Simulation summary

| compound | case | theory | remark | result |
|---|---|---|---|---|
| amorphous Ga-Zn oxide (Ga:Zn = 5:1) | O atom (bonded to 3 Ga and 1 Zn at 1.88 to 2.28 Å), defect-free, quenched sample 5 | LAK on r2SCAN geometries | such values missed their lab check; a learned potential made the glass; the sign means little, as η is near 1 | ¹⁷O quadrupole coupling constant (C_Q) 3.02 MHz |
| amorphous In-Ga-Zn-O (In:Ga:Zn = 1:4:1) | O atom (bonded to 1 In, 1 Ga and 1 Zn; 3.38 Å from the defect) at interstitial H (charge -1; as a hydroxyl; nearest metals Ga at 2.5 Å, In at 2.7 Å, In at 2.8 Å, In at 3.2 Å and Ga at 3.2 Å) | HSE06 on r2SCAN geometries | such values missed their lab check; a learned potential made the glass; metals trap two of the electrons, and in HSE06 such forms are almost never as stable as charge +1 | ¹⁷O quadrupole coupling constant (C_Q) 4.96 MHz |
| non-crystalline Ga-Zn oxide of metal composition Ga:Zn = 2:1 | O atom (bonded to 3 Ga; 2.99 Å from the defect) at an O vacancy (charge 0; the missing O was bonded to 3 Ga; nearest metals Ga at 1.4 Å, Ga at 1.5 Å, Ga at 2.8 Å, Ga at 3.4 Å and Ga at 3.6 Å) | DFT-r2SCAN | such values missed their lab check; a learned potential made the glass; includes a lasting rearrangement of the glass | ¹⁷O quadrupole coupling constant (C_Q) 6.56 MHz; quadrupolar asymmetry parameter η_Q 0.31 |
| amorphous In-Ga oxide (In:Ga = 2:1) | O atom (bonded to 3 In and 1 Ga; 3.21 Å from the defect) at an O vacancy (charge +2; the missing O was bonded to 3 In; nearest metals In at 2.2 Å, In at 2.3 Å, In at 2.5 Å, In at 3.4 Å and In at 3.4 Å) | DFT-r2SCAN | such values missed their lab check; a learned potential made the glass | ¹⁷O quadrupole coupling constant (C_Q) 2.03 MHz; quadrupolar asymmetry parameter η_Q 0.66 |
| amorphous In-Ga-Zn oxide (In:Ga:Zn = 2:1:3) | O atom (bonded to 1 In and 4 Zn; to 4 Zn without the defect; 3.24 Å from the defect) at interstitial H (charge +1; as a hydroxyl; nearest metals Zn at 2.4 Å, Zn at 2.5 Å, In at 2.5 Å, Ga at 2.7 Å and In at 2.7 Å) | HSE06 on r2SCAN geometries | such values missed their lab check; a learned potential made the glass; includes a lasting rearrangement of the glass; the sign means little, as η is near 1 | ¹⁷O quadrupole coupling constant (C_Q) 2.79 MHz |
| amorphous In-Ga oxide (In:Ga = 1:1) | O atom (bonded to 2 In and 1 Ga; 2.86 Å from the defect) at an O vacancy holding one H (charge +1; as H on metal; the missing O was bonded to 2 In and 2 Ga; nearest metals Ga at 2.1 Å, In at 2.2 Å, Ga at 2.4 Å, In at 2.9 Å and In at 3.4 Å) | HSE06 on r2SCAN geometries | such values missed their lab check; a learned potential made the glass; the structure isn't a minimum in HSE06; the sign means little, as η is near 1 | ¹⁷O quadrupole coupling constant (C_Q) 5.46 MHz |
| am-In2O3 | O atom (bonded to 4 In at 2.16 to 2.24 Å), pristine, quenched model 7 | LAK on r2SCAN geometries | such values missed their lab check; a learned potential made the glass | ¹⁷O quadrupole coupling constant (C_Q) 2.79 MHz |
| non-crystalline In-Ga oxide of metal composition In:Ga = 1:5 | O atom (bonded to 3 Ga at 1.85 to 1.90 Å) (the 3rd highest in coupling of 3 such), pristine, quenched model 7 | r2SCAN with semicore states | such values missed their lab check; a learned potential made the glass | ¹⁷O quadrupole coupling constant (C_Q) 5.33 MHz |
| amorphous In-Ga-Zn oxide (In:Ga:Zn = 1:2:1) | O atom (bonded to 2 In and 1 Ga at 1.84 to 2.18 Å), defect-free, quenched sample 8 | LAK on r2SCAN geometries | such values missed their lab check; a learned potential made the glass | ¹⁷O quadrupole coupling constant (C_Q) 4.78 MHz |
| non-crystalline In-Zn oxide of metal composition In:Zn = 2:1 | O atom (bonded to 3 In and 1 Zn at 2.09 to 2.21 Å), pristine, quenched model 5 | LAK on r2SCAN geometries | such values missed their lab check; a learned potential made the glass | ¹⁷O quadrupole coupling constant (C_Q) 2.40 MHz |
| amorphous In-Ga-Zn-O (In:Ga:Zn = 1:3:6) | O atom (bonded to 2 In, 1 Ga and 1 Zn; 2.68 Å from the defect) at an O vacancy holding two H (charge 0; as two H on metals; the missing O was bonded to 3 In and 1 Zn; nearest metals Zn at 2.3 Å, In at 2.3 Å, In at 2.4 Å, In at 2.5 Å and In at 3.0 Å) | LAK on r2SCAN geometries | such values missed their lab check; a learned potential made the glass | ¹⁷O quadrupole coupling constant (C_Q) 2.65 MHz |
| am-Ga2O3 | O atom (bonded to 3 Ga at 1.81 to 1.89 Å), pristine, quenched model 6 | r2SCAN with semicore states | such values missed their lab check; a learned potential made the glass | ¹⁷O quadrupole coupling constant (C_Q) 5.78 MHz |
| amorphous In-Ga-Zn-O (In:Ga:Zn = 2:1:2) | O atom (bonded to 2 In and 1 Zn; to 2 In, 1 Ga and 1 Zn without the defect; 3.31 Å from the defect) at an O vacancy (charge 0; the missing O was bonded to 2 In, 1 Ga and 1 Zn; nearest metals Zn at 1.5 Å, Ga at 1.6 Å, In at 2.7 Å, In at 2.7 Å and Zn at 3.2 Å) | HSE06 on r2SCAN geometries | such values missed their lab check; a learned potential made the glass | ¹⁷O quadrupole coupling constant (C_Q) -3.71 MHz |
| amorphous In-Ga-Zn-O (In:Ga:Zn = 3:1:2) | O atom (bonded to 1 In, 1 Ga and 1 Zn; 3.06 Å from the defect) at an O vacancy with one H 2.1 Å away (charge -1; as H on metal; the missing O was bonded to 3 In; the metals nearest to the vacant site are In at 1.8 Å, In at 2.1 Å, In at 2.5 Å, In at 3.7 Å and In at 3.7 Å) | LAK on r2SCAN geometries | such values missed their lab check; a learned potential made the glass; the structure isn't a minimum in HSE06; it may ionize in a larger cell; metals trap two of the electrons, and in HSE06 such forms are almost never as stable as charge +1 | ¹⁷O quadrupole coupling constant (C_Q) -4.29 MHz |
| a-InGaZnO4 (low density, 5.53 g/cc) | O atom (bonded to 3 In and 1 Ga; 3.29 Å from the defect) at interstitial H (charge +1; as a hydroxyl; nearest metals In at 2.5 Å, In at 2.6 Å, Ga at 2.9 Å, In at 3.2 Å and In at 3.5 Å) | LAK on r2SCAN geometries | such values missed their lab check; a learned potential made the glass | ¹⁷O quadrupole coupling constant (C_Q) 2.73 MHz |
| amorphous In-Ga-Zn oxide (In:Ga:Zn = 2:3:1) | O atom (bonded to 2 In and 2 Ga; 3.32 Å from the defect) at interstitial H (charge +1; as a hydroxyl; nearest metals Ga at 2.6 Å, In at 2.7 Å, In at 2.7 Å, Zn at 3.2 Å and Ga at 3.2 Å) | DFT-r2SCAN | such values missed their lab check; a learned potential made the glass; includes a lasting rearrangement of the glass | ¹⁷O quadrupole coupling constant (C_Q) 2.99 MHz; quadrupolar asymmetry parameter η_Q 0.88 |